Computed values

Calculations on Al2AsSb (P-4m2) with SCAN yield a conduction-band effective mass of 0.18 m_0.
Calculations on defect chalcopyrite Al2CdS4 (I-4) (under 2 GPa pressure) with GGA-PBEsol yield a conduction-band effective mass of 0.29 m_0.
Calculations on β-N4Si3 ((11-20)-plane biaxial strain: +2.25%, cell clamped out of plane) with GFN1-xTB (tight binding) yield a conduction-band effective mass of 1.34 m_0. As measured, N4Si3 (amorphous) has an electron mass of 0.5 m_e (film, approximate value).
With GGA-PBE, we obtain for an isolated sheet of GeMgO4Sn2 (remark: doubtful) a conduction-band effective mass of 1.69 m_0.
With LDA, we obtain for the potassium yttrium titanium oxide KYTi2O6 (P4/mmm) (remark: doubtful) a conduction-band effective mass of 0.55 m_0.
With GGA-PBE, we obtain for GaAlP2 (Pmn21) (remark: doubtful) a conduction-band effective mass of 0.36 m_0.
Calculations on Al2AsGaSb2 (Cm) with LDA (remark: doubtful: the gap is so narrow that the bands may be inverted) yield a conduction-band effective mass of 0.05 m_0.
With GGA-PBE, we obtain for α-MnO4S (+0.75% isotropic strain within the (100) plane) a conduction-band effective mass of 2.00 m_0.
Calculations on Ge2Sc2Te5 (P-3m1) with LDA yield a conduction-band effective mass of 0.48 m_0.
Calculations on Mo3S4Se4W (Cm) (+1.5% [001] uniaxial strain) with GFN1-xTB (tight binding) yield a conduction-band effective mass of 0.88 m_0.
Calculations on the lithium lanthanum titanium oxide LiLaTi2O6 (I-42m) (under 4.5 GPa pressure) with r²SCAN (remark: doubtful) yield a conduction-band effective mass of 0.78 m_0.
Calculations on the magnesium cadmium telluride MgCdTe2 (R3m) (-1% isotropic strain within the (0001) plane) with GLLB-SC yield a conduction-band effective mass of 0.15 m_0.
With LDA, we obtain for the magnesium aluminum nitride Mg3Al2N4 (C2/c) (ε = +2.4% along [100], all other strain components zero) a conduction-band effective mass of 0.27 m_0.
With rev-vdW-DF2, we obtain for normal spinel Mg2TiO4 (Fd-3m) (remark: doubtful) a conduction-band effective mass of 2.78 m_0.
Calculations on LaLuAl2O6 (P4/mmm) with GGA-PBE yield a conduction-band effective mass of 0.54 m_0.
Calculations on Ge3N8Si3 (Imm2) (+2.25% isotropic strain within the (100) plane) with r²SCAN yield a conduction-band effective mass of 0.38 m_0.
With GGA-PBEsol, we obtain for the magnesium zinc oxide MgZn3O4 (R3m) a conduction-band effective mass of 0.18 m_0.
With GGA-PBEsol, we obtain for N2O6Zn (Pa-3) ((110)-plane biaxial strain: -4.5%, cell clamped out of plane) a conduction-band effective mass of 6.26 m_0.
With GGA-PBEsol, we obtain for the lanthanum niobium oxide LaNbO4 (Cmmm) a conduction-band effective mass of 0.75 m_0.
Calculations on MgCdZnO3 (Cm) (+0.5% biaxial strain in the (001) plane) with GGA-PBEsol yield a conduction-band effective mass of 0.17 m_0.
With LDA, we obtain for Ga2PAs (Cmm2) (-1% uniaxial strain along [100]) a conduction-band effective mass of 0.06 m_0.
Calculations on Al3AsGaSb3 (Cm) (-1% isotropic strain within the (100) plane) with GGA-PBEsol yield a conduction-band effective mass of 0.07 m_0.
With GGA-PBEsol, we obtain for O3SiZn (Cm) (-2% isotropic strain within the (001) plane) a conduction-band effective mass of 0.32 m_0.
With GGA-PBEsol, we obtain for the lead zirconium tin oxide Pb2ZrSnO6 (P4mm) a conduction-band effective mass of 0.34 m_0.
With GGA-PBE, we obtain for N2SiZn (R-3m) a conduction-band effective mass of 0.43 m_0.
With LDA, we obtain for SnGeSi2O8 (P2/m) (+1.5% biaxial strain in the (001) plane) a conduction-band effective mass of 0.30 m_0.
Calculations on the yttrium scandium indium nitride YSc2InN4 (R3m) with r²SCAN yield a conduction-band effective mass of 0.43 m_0.
Calculations on Ge5N8Sn (Pm) (+0.5% isotropic strain within the (100) plane) with r²SCAN yield a conduction-band effective mass of 0.22 m_0.
With GGA-PBE, we obtain for the aluminum bismuth iron oxide AlBi2FeO6 (R3) a conduction-band effective mass of 3.22 m_0.
Calculations on CdAlGaS4 (I-4) (-2% biaxial strain in the (110) plane) with mBJ yield a conduction-band effective mass of 0.32 m_0.
With r²SCAN, we obtain for the niobium oxide Nb2O5 (Pmmn) (+2.25% isotropic strain within the (010) plane) a conduction-band effective mass of 0.83 m_0. As measured, Nb2O5 (α) has an electron mass of 4 m_e (oxygen-deficient, n-type, Seebeck effect).
With r²SCAN, we obtain for tetragonal O3PbTi (P4mm) (remark: doubtful) a conduction-band effective mass of 0.86 m_0.